DFT results

AlN (aluminum nitride) (space group No. 186), ordered alloy with Ga on 1 of 4 Al sites, wurtzite structure, neutral Al3GaN4 cell of symmetry P3m1, Ga fills whole (0001) planes, in tension along [0001], other stresses relaxed
functional: GGA-PBEsol
remark: not checked against measurements; earlier instabilities weren't tested
ideal strength in tension (first peak of the true stress vs. strain curve): 38.9 GPa
critical engineering strain ε<sub>c</sub> at peak tensile stress: 15 %
change in ideal tensile strength relative to the pure host: -5.2 %

Si (space group Fd-3m), ordered alloy with Sn on 1 of 8 Si sites, neutral Si7Sn cell of symmetry P-43m, in tension along [111], other stresses relaxed
functional: GGA-PBEsol
remark: not checked against measurements; earlier instabilities weren't tested
ideal strength in tension (first peak of the true stress vs. strain curve): 17.4 GPa
critical engineering strain ε<sub>c</sub> at peak tensile stress: 17.5 %
change in ideal tensile strength relative to the pure host: -14.2 %